First-principles data

According to r2SCAN, Si8Ge7C (Pm) (remark: doubtful: it includes the strain energy of another functional's geometry) has a heat of formation of 0.15 eV per atom. According to PBEsol, tetragonal lanthanum yttrium aluminum oxide (LaYAl2O6) (P4/mmm) has a density ρ of 6.054 g/cm^3, an average nearest-neighbour interatomic distance of 2.015 angstrom, a mean La–neighbor distance (12 nearest neighbors) of 2.653 angstrom and a mean Y–neighbor distance (12 nearest neighbors) of 2.619 angstrom. At the PBE+D3(BJ) level, monoclinic Se5S (C2) (remark: doubtful) shows a low-frequency dielectric constant of 20.4. According to r2SCAN+D3(BJ), orthorhombic Si2N2O(0 1 0) (Cmc2_1) (film thickness 5.5 Å) (remark: doubtful: it includes the strain energy of another functional's geometry) has a surface energy σ of 2.42 J/m2. According to r2SCAN, tetragonal Nb4CN2(1 0 0) (I4/mmm) (film thickness 8.9 Å) (remark: doubtful: it includes the strain energy of another functional's geometry) has a surface energy σ of 1.74 J/m2. At the WC level, tetragonal CoCu2 intermetallic (I4/mmm) shows a density of states within about 0.2 eV of the Fermi energy of 0.837 states/eV per atom, a ⟨v_F⟩ of 3.508 10⁵ m/s, a spin polarisation of the electronic states near the Fermi level of -62.09 % and a highest spin moment of any atom of 1.659 μB. According to PBEsol, the (100) surface of GeSc2Te4 (I-4m2) (11.7 Å film) has an EA of 4.40 eV. According to PBE, the (010) surface of Hf2TiC3 (Cmmm) (20.3 Å film) has a density of states within about 0.2 eV of the Fermi energy of 0.128 states/eV per atom. According to r2SCAN, Ga5P2As3 (R3m) has a heat of formation of -0.48 eV per atom. At the HSE03 level, a sheet of SnSiSSe3 shows a theoretical band gap of 0.65 eV. According to LDA, a nanosheet of ordered NbTe0.25S0.75Se (remark: doubtful: the cell and its end members may not have kept one structure) has a ΔE_mix vs. isostructural 2D NbSSe and 2D NbTeSe of -8.152 meV per atom. According to LDA, a Cl substitutional on N (Cl_{N}) (site 2 of 2) in monoclinic hafnium titanium nitride (Hf2TiN3) (C2/m) (1 of 15 replaced) (remark: doubtful: it includes the strain energy of another functional's geometry) has a substitutional energy of 5.14 eV. At the PBE level, the (11-20) surface of Zn3GeO4 (R3m) (5.1 Å film) shows an ionisation energy of 5.75 eV. At the rSCAN level, orthorhombic ordered Sn0.25Si0.75(0 1 0) (Fmm2) (d_slab = 19.3 Å, hydrogen termination) shows an EA of 3.87 eV. At the r2SCAN level, the (11-20) surface of Sn2SiGe3 (P3m1) (8.4 Å film, hydrogen-capped) shows a theoretical E_g^dir of 1.397 eV. At the PBEsol level, the (0 0 1) facet of tetragonal NbW2 intermetallic (I4/mmm) (film thickness 14.5 Å) shows a work function Φ of 4.16 eV.